With optB88-vdW//r²SCAN+rVV10, we obtain for the reaction [C6H6N]* + AlMe3 → Me* + [C6H6N]AlMe2* (AlMe3 = trimethylaluminium) at a full inhibitor layer of aniline (bound by aniline → C6H6N* + ½ H2; 1.9 per nm²) on clean Ru(0001) surface (slab cell with a surface area of 1.57 nm²) (remark: not checked against measurements) a reaction energy (from the separated reactants to the adsorbed products) of -1.09 eV.